When LiSbO₃ (lithium antimonate) (space group Pnna) is calculated with r2SCAN, the ε∞ (polaron model input) is 3.55 and the static relative permittivity εs entering the polaron model is 12.1.

When Cs4B6Bi5Sb6 (space group F23) is calculated with r2SCAN, the ε∞ (polaron model input) is 6.86.

When InBa₈TlSb₆O₂₄ (space group I-4m2) is calculated with perturbation theory for the dielectric response (r2SCAN), the ε∞ (polaron model input) is 6.48.

When Sn2TeS (space group Pmn21) is calculated with r2SCAN, the ε∞ (polaron model input) is 14.27, the static relative permittivity εs entering the polaron model is 25.8 and the mode-averaged longitudinal polar-optical phonon energy is 23 meV.